DFT results

Formula, System, Theory, Remark, Result
the reaction CH3OH* → CH3* + OH* on Ru(10-15) precovered with 2.4 Me-amd per nm², "1.69 nm² cell, Me-amd: N,N'-dimethylacetamidinate", RPBE//rev-vdW-DF2, not checked against measurements, reaction energy with each species adsorbed separately -0.53 eV
reaction HI* → H* + I* on Al-terminated θ-CuAl2(001) precovered with 6.8 I per nm², 1.46 nm² cell, rev-vdW-DF2, not checked against measurements; the surface itself rearranges, reaction energy with each species adsorbed separately -0.22 eV
surface reaction CHC(O)CCO_ads → CHC(C)O_ads + CO_ads over Ir(100), -, optB88-vdW//rev-vdW-DF2, not checked against measurements, reaction energy with each species adsorbed separately -0.84 eV
reaction Rh(C2H4)2(Cp)* → Rh(C2H4)(Cp)* + C2H4* on Rh(100), -, rev-vdW-DF2, "this method puts whole depositions too far uphill; an adsorbate's ring lies on the surface, and has nearly left its metal; a bond is so stretched that an adsorbate may be little more than its pieces; a pose with a barely broken bond is lower", reaction energy with each species adsorbed separately -0.97 eV
surface reaction Co(CH₂CCH₂)(CO)₂_ads → Co(CH₂CCH₂)(CO)_ads + CO_ads over Co(0001), -, r2SCAN+rVV10//rev-vdW-DF2, this method puts whole depositions too far uphill; its magnetic state may differ from rev-vdW-DF2's, reaction energy with each species adsorbed separately -0.28 eV
elementary step CHNH₂* + * → NH₂* + CH* on Al-terminated NiAl(100), -, r2SCAN+rVV10//rev-vdW-DF2, not checked against measurements, reaction energy with each species adsorbed separately -1.51 eV
surface step H₂* → 2 H* over mixed Al/Co-terminated CoAl(110) carrying 3.3 N(CH₃)₂ per nm², 0.91 nm² cell, rev-vdW-DF2, not checked against measurements, reaction energy with each species adsorbed separately -1.40 eV
α-cristobalite SiO2(101) with 4.9 single silanols per nm², "reaction O-AlMeCl* + H → O-AlCl(CH2)* + H2 (hydrogen abstraction by a radical; following O-H* + AlMe2Cl → O-AlMeCl* + CH4; the grafted Al is bonded to one O and one OH of the surface), 1.63 nm² cell", r2SCAN+rVV10, not checked against measurements, E_rxn (non-interacting reactants to non-interacting products) -0.19 eV; pre-desorption reaction energy E_rxn (vs. separated reactants) -0.28 eV; desorption energy of the gaseous byproduct 0.08 eV
SiClN(CH₃)₂* → SiN(CH₃)₂* + Cl* on Si-terminated HfSi(210) (b < c < a), -, rev-vdW-DF2, not checked against measurements, reaction energy with each species adsorbed separately -0.32 eV
(111) surface of germanium with every outermost atom terminated by a single hydrogen atom, "etch step (*Ge)SiHF2 → *GeH + SiF2(g) (SiF2 leaving), 1.25 nm² cell", HSE06-D3(BJ)//r2SCAN+rVV10, r2SCAN+rVV10 missed its lab check on desorption, reaction energy for infinitely separated products 1.99 eV
bare Al(111), "reaction Cu(acac)2 → Cu(acac)* + acac* (dissociative adsorption), 1.10 nm² cell", r2SCAN+rVV10, not checked against measurements, "reaction energy relative to the separated reactants -3.19 eV; reaction energy at the most stable site found, from separated reactants to product -3.42 eV"
splitting of surface-bound Ru(CH₃CH(CH₂)CH₃)Cl(CO)₃ into RuCl(CO)₃ and CH₃CH(CH₂)CH₃ adsorbates on the aluminum/ruthenium-terminated (110) face of RuAl, -, optB88-vdW//rev-vdW-DF2, this method puts whole depositions too far uphill; a ligand is bound by another atom than usual, reaction energy with each species adsorbed separately -0.19 eV
"splitting of adsorbed SiI₂N(C(CH₃)(NCH₃))(CH₃) into surface-bound SiI₂ and N,N'-dimethylacetamidinate fragments on the CoSi₂(110) face terminated by both cobalt and silicon", "Me-amd: N,N'-dimethylacetamidinate", optB88-vdW//rev-vdW-DF2, not checked against measurements; an adsorbate has partly split, reaction energy with each species adsorbed separately -0.11 eV
the reaction Mo((CH3)3CN)2(N(CH3)2)* → Mo((CH3)3CN)2* + N(CH3)2* on Mo/Si-terminated tetragonal MoSi2(110), -, r2SCAN+rVV10//rev-vdW-DF2, this method puts whole depositions too far uphill, reaction energy with each species adsorbed separately -0.07 eV
bond-breaking step that turns adsorbed Hf(NH₃)F into adsorbed Hf(NH₃) plus fluorine adatom on Hf/N-terminated HfN(100), -, rev-vdW-DF2, this method puts whole depositions too far uphill, reaction energy with each species adsorbed separately 0.66 eV
surface reaction Si₃H₈_ad → SiH₃SiHSiH₃_ad + H_ad on Si-terminated NbSi₂(101̄2) in the presence of 6.5 coadsorbed Br per nm², 1.53 nm² cell, rev-vdW-DF2, "not checked against measurements; the surface itself rearranges; an adsorbed state may be short-lived; the layer rearranges into a higher form than its reference, and a lower one may exist", reaction energy with each species adsorbed separately 0.14 eV